Simulation summary

Substitutional F on the O site adjacent to substitutional N on the O site in cubic O3Sc2 (charge 0) was studied in r2SCAN (remark: such values missed their lab check, which had only other elements), where its initial-state Sc 2p binding-energy shift from the perfect crystal (mean over 2 atoms 1.7 Å from the defect's centre) equals -0.32 eV, its initial-state Sc 2p binding-energy shift from the perfect crystal (one atom 2.9 Å from the defect's centre) equals 0.16 eV, its initial-state Sc 2p binding-energy shift from the perfect crystal (one atom 3.1 Å from the defect's centre, the lower in value of 2 sorts there) equals -0.48 eV, its initial-state Sc 2p binding-energy shift from the perfect crystal (one atom 3.1 Å from the defect's centre, the higher in value of 2 sorts there) equals 0.19 eV and its initial-state Sc 2p binding-energy shift from the perfect crystal (one atom 3.2 Å from the defect's centre) equals -0.44 eV.